the first intermediate in the aqueous oxidation of the Ge-Si bond of Ge(SiH3)(OH)2-SiH3 (a cluster model of SiGe) by HO2⁻ (2 further explicit waters, etchant at 1 mol/L, multistep oxidation; at this point: adduct) was studied in ωB97M-V/SMD//B3LYP-D4, where its Wiberg index of the scissile Ge–Si bond to the leaving group equals 0.93, its IAO partial charge of the central Ge equals 0.85 e and its IAO atomic charge on the departing Si atom equals 0.40 e. the intermediate in the aqueous oxidation of the Ge-Si bond of GeHF2-SiH3 (a cluster model of SiGe) by peracetic acid (3 further explicit waters, etchant at 1 mol/L, multistep oxidation; at this point: with the bond whole) was studied in ωB97M-V/SMD//B3LYP-D4, where its Wiberg index of the scissile Ge–Si bond to the leaving group equals 0.88, its IAO partial charge of the central Ge equals 1.05 e and its IAO atomic charge on the departing Si atom equals 0.59 e. the second transition state in the aqueous oxidation of the Ge-Si bond of GeH(SiH3)F-SiH3 (a cluster model of SiGe) by peracetic acid (3 further explicit waters, etchant at 1 mol/L, multistep oxidation; at this point: Ge-O forms, Ge-Si breaks, O-O breaks and H transfer) was studied in ωB97M-V/SMD//B3LYP-D4, where its Wiberg index of the scissile Ge–Si bond to the leaving group equals 0.73, its IAO partial charge of the central Ge equals 0.42 e, its IAO atomic charge on the departing Si atom equals 0.70 e and its Ge-O Wiberg bond order (forming bond) equals 0.14. aqueous Ge(SiH3)2F-SiH3 (before any attack on the bond shown by the dash) was studied in ωB97M-V/SMD//B3LYP-D4, where its Wiberg index of the scissile Ge–Si bond to the leaving group equals 0.96, its IAO partial charge of the central Ge equals 0.37 e, its IAO atomic charge on the departing Si atom equals 0.45 e, its E_HOMO equals -9.621 eV and its LUMO eigenvalue (state may have diffuse character) equals 0.574 eV.